elementary step CH2CH(O)CCH* + O* → CHCCH(CH)O* + OH* on Ir(100) by RPBE//rev-vdW-DF2 -> activation barrier from the separately adsorbed reactants 1.15 eV
the reaction Rh(EtCp)(cod)* + O* → Rh(cyclo[CH2CH2CHCHCH2CHCHCH])(EtCp)* + OH* on Rh(211) precovered with 7.9 O per nm², 1.78 nm² cell, cod: 1,5-cyclooctadiene by RPBE//rev-vdW-DF2 (remark: the layer rearranges into a higher form than its reference, and a lower one may exist) -> activation barrier from the separately adsorbed reactants 2.57 eV
reaction Hf(NH)F2* + H* → Hf(NH)F* + HF* on the Hf/N-terminated HfN(100) surface by r2SCAN+rVV10//rev-vdW-DF2 (remark: the same calculation in rev-vdW-DF2 missed its lab check; freeing the products takes more than this barrier; a lower minimum lies just before the saddle; a reactant or product has no intact minimum) -> activation barrier from the separately adsorbed reactants 3.03 eV
the reaction MoF6* + Si(CH3)3* → MoF5* + SiF(CH3)3* on Mo(110) by r2SCAN+rVV10//rev-vdW-DF2 (remark: the same calculation in rev-vdW-DF2 missed its lab check; an adsorbed state has a lower form, perhaps behind a barrier; a lower minimum lies just before the saddle; only an estimate, as no saddle converged; further bonds break past the saddle) -> activation barrier from the separately adsorbed reactants 0.16 eV
Al(N(CH3)2)3(a) + ZrF4(a) → Al(N(CH3)2)3F(a) + ZrF3(a) on Al-terminated D023-ZrAl3 (110) by RPBE//rev-vdW-DF2 -> activation barrier from the separately adsorbed reactants 1.45 eV
elementary step WO2(C2H5)Cl* + H* → WO2Cl* + C2H6* on W(110) by r2SCAN+rVV10//rev-vdW-DF2 (remark: the same calculation in rev-vdW-DF2 missed its lab check) -> activation barrier from the separately adsorbed reactants 1.64 eV
the reaction Ru(EtCp)2* + O* → Ru(EtCp)* + cyclo[C(CH2CH3)CHCH(O)CHCH]* on Ru(10-11) by optB88-vdW//rev-vdW-DF2 (remark: the same calculation in rev-vdW-DF2 missed its lab check; only an estimate, as no saddle converged) -> activation barrier from the separately adsorbed reactants 1.54 eV